Computed values

formula; symmetry; system; method; result
BiAsTe2S; P2/m; on the lattice of BiSbTe2S; r2SCAN+D3(BJ); "mean distance to the nearest neighbour 2.794 Å; mean distance from the As site to its 6 nearest neighbours 2.891 Å"
ordered In0.5Al0.5P; R3m, rhombohedral; +3% (11-20) biaxial strain, out-of-plane dimension fixed; r²SCAN; "mean distance to the nearest neighbour 2.474 Å; shortest distance from Al to its first shell of neighbours 2.411 Å; longest distance from Al to its first shell of neighbours 2.502 Å"
ZrMnCoGe; F-43m, cubic; with the lattice vectors of TiMnCoGe; r²SCAN; "mean distance to the nearest neighbour 2.498 Å; mean distance from the Zr site to its 8 nearest neighbours 2.498 Å"
PbPtO4; Cmmm, orthorhombic; with the lattice vectors of SnPtO4; r²SCAN; "mean distance to the nearest neighbour 1.983 Å; mean distance from the Pb site to its 6 nearest neighbours 2.098 Å"
LiNi2P2; I4/mmm, tetragonal; +4.5% (001) biaxial strain, out-of-plane dimension fixed; r²SCAN; "mean distance to the nearest neighbour 2.401 Å; shortest distance from P to its first shell of neighbours 2.239 Å; longest distance from P to its first shell of neighbours 2.273 Å"
CaHgI2; R-3m; +4.5% biaxial strain in the (11-20) plane, other dimensions held; r²SCAN; "mean distance to the nearest neighbour 3.452 Å; shortest distance from Ca to its first shell of neighbours 3.153 Å; longest distance from Ca to its first shell of neighbours 3.194 Å"
TaMoSe2Te2; P3m1, trigonal; +1.6% (0001) biaxial strain, out-of-plane dimension fixed; r2SCAN+rVV10; "mean distance to the nearest neighbour 2.644 Å; shortest distance from Mo to its first shell of neighbours 2.577 Å; longest distance from Mo to its first shell of neighbours 2.734 Å"
HfMo2CN2; I4mm; on the lattice of HfNb2CN2; r²SCAN; "mean distance to the nearest neighbour 2.140 Å; mean distance from the Mo site to its 6 nearest neighbours 2.266 Å"